Calculated properties

TiV2O7 (P2_1/c, No. 14), temperature: 300 by r2SCAN+U -> κ_ph ∥ c (300 K, BTE, r2SCAN with Hubbard U) 1.81 W/mK